When BaFBr (P4/nmm, no. 129) (at the lattice parameters of BaFCl) is calculated with WC, the hole effective mass mh* harmonically averaged over directions is 0.976 m_e.
When CH4N2O (P21212, no. 18) (pressure: 0.5 GPa) is calculated with rVV10, the hole effective mass mh* harmonically averaged over directions is 3.629 m_e.
When Al3GaSe6 (Cm, no. 8) (biaxial ε∥ = +1.5%, (001) plane) is calculated with DFT-PBEsol, the hole effective mass mh* harmonically averaged over directions is 0.511 m_e, the E_strain is 1.881 meV per atom and the ⟨σ∥⟩ (tension positive) is 0.859 GPa.
When N (P63/mmc, no. 194) (biaxial ε∥ = -1%, (0001) plane) is calculated with DFT (LDA), the hole effective mass mh* harmonically averaged over directions is 2.637 m_e, the E_strain is 0.384 meV per atom and the ⟨σ∥⟩ (tension positive) is -0.077 GPa.
We ran PBEsol+D3 on MgCd2HgTe4 (P3m1, no. 156) and found that its hole effective mass mh* harmonically averaged over directions is 0.171 m_e.
When InGaS3 (P63/mmc, no. 194) is calculated with DFT-r2SCAN (remark: doubtful), the hole effective mass mh* harmonically averaged over directions is 0.122 m_e.
When MgSc2S4 (R-3m, no. 166) (+3.6% shear, axes [11-20] and [1-100]) is calculated with rev-vdW-DF2, the hole effective mass mh* harmonically averaged over directions is 1.785 m_e, the E_strain is 1.374 meV per atom and the shear stress is 0.519 GPa.
When GdCuF6 (R-3m, no. 166) is calculated with MS-PBEl (remark: doubtful), the hole effective mass mh* harmonically averaged over directions is 1.397 m_e.
We ran DFT-r2SCAN on Ag4Ge2S4TeSe (Cm, no. 8) (remark: doubtful) and found that its hole effective mass mh* harmonically averaged over directions is 0.269 m_e.
We ran LMBJ on Rb5AgAs2 (R-3m, no. 166) and found that its hole effective mass mh* harmonically averaged over directions is 1.499 m_e.
We ran HLE16 on CS2 (P42/mnm, no. 136) (pressure: 6 GPa) (remark: doubtful) and found that its hole effective mass mh* harmonically averaged over directions is 0.840 m_e.
We ran DFT-r2SCAN on BaRhO6Br (P312, no. 149) and found that its hole effective mass mh* harmonically averaged over directions is 2.153 m_e, its G_VRH is 43.25 GPa, its Hill-averaged Young's modulus is 113.7 GPa, its C11 is 205.6 GPa and its C12 is 101.0 GPa.
When Cd2SeS (Pmc21, no. 26) is calculated with DFT-PBEsol, the hole effective mass mh* harmonically averaged over directions is 0.250 m_e and the median of the energy distribution of optical transitions is 4.761 eV.
When Zn2Si2P3Sb (C2) (on the lattice of Zn2Si2P3As) is calculated with r²SCAN+D3(BJ)+SOC, the hole effective mass mh* harmonically averaged over directions is 0.232 m_e.
We ran DFT-r2SCAN on In2GaBAs4 (I-42m, no. 121) (remark: doubtful: the gap is so narrow that the bands may be inverted) and found that its hole effective mass mh* harmonically averaged over directions is 0.070 m_e.
When CdZn4S2Se3 (Imm2, no. 44) (-3% biaxial (100) strain at constant perpendicular cell length) is calculated with DFT-r2SCAN, the hole effective mass mh* harmonically averaged over directions is 0.335 m_e and the ⟨σ∥⟩ (tension positive) is -5.330 GPa.